Simulation summary

* BaCo2O3 in P2/m: hybrid DFT (HSE06) (remark: doubtful) calculated band gap E_g 2.01 eV
* (100) Co₂Fe₈Si surface in C2/m, 6.9 Å thick: hybrid DFT (HSE06) calculated band gap E_g 0.00 eV
* (110) InLa₂Zn surface in P4/mmm, 5.3 Å thick: hybrid DFT (HSE06) calculated band gap E_g 0.00 eV
* Pt₂Se₅TeZr in Cm, ultrathin sheet, 1-layer-thick film: TASK calculated band gap E_g 1.12 eV
* Mg2STe in R3m: hybrid DFT (HSE06) calculated band gap E_g 2.33 eV
* Zr2TiAl in Fm-3m, (110) surface, 4.8 Å film: HSEsol calculated band gap E_g 0.00 eV
* LaPbO2Cl in P21/m, (010) surface, 8.2 Å film: hybrid DFT (HSE06) calculated band gap E_g 4.07 eV
* Pd3Cu3Sn2 in Pmmm: hybrid DFT (HSE06) calculated band gap E_g 0.00 eV
* InMgPt, (110) slab, ~11 Å thick, outermost In replaced by Pb: HISS+SOC calculated band gap E_g 0.00 eV
* C₂Hf₄InSb, (112̄0) slab, thickness: approx. 8 Å, indexing: ordered cell, substitution: As for outermost Sb: DFT (PBEsol) calculated band gap E_g 0.00 eV
* (010) CoFe₂Ni₃ surface in Cmmm, 15.7 Å thick: DFT (PBEsol) calculated band gap E_g 0.00 eV
* Y2RhSi2 in C2/m: EV93 calculated band gap E_g 0.00 eV
* AlMoTiW in F4̄3m: rev-vdW-DF2 calculated band gap E_g 0.00 eV
* AsBa₂Rb₂Sb in P4mm: RS-DDH calculated band gap E_g 1.41 eV
* In3Ga2PAs4 in Imm2: HSE12 calculated band gap E_g 1.02 eV
* (112̄0) F₂NiPd surface in R3̄m, 4.3 Å thick: hybrid DFT (HSE06) (remark: doubtful) calculated band gap E_g 0.36 eV
* As₃Ca₃Mg₆P₂Sb in P31m: GW (G0W0 from HSE06) calculated band gap E_g 2.18 eV
* (110) Fe₃MnNi surface in I4mm, 3.9 Å thick: hybrid DFT (HSE06) calculated band gap E_g 0.00 eV
* (010) NiS₄Zr₂ surface in Cm, 7.3 Å thick: hybrid DFT (HSE06) calculated band gap E_g 1.39 eV
* Ca₅N₂Se₂ in C2/m: DD-RSH-CAM calculated band gap E_g 2.53 eV
* In2Ga2AlP4Sb in Pm: hybrid DFT (HSE06) calculated band gap E_g 0.19 eV
* FeGa₃N₄ in P4̄3m: PBEsol+SOC (remark: not the ground state; doubtful: the gap is so narrow that the bands may be crossed or inverted) calculated band gap E_g 0.08 eV
* Cu₂DySi₂ in I4/mmm: HISS calculated band gap E_g 0.00 eV
* Pt₃S₄Te₂ in C2/m: DFT (PBEsol) calculated band gap E_g 0.00 eV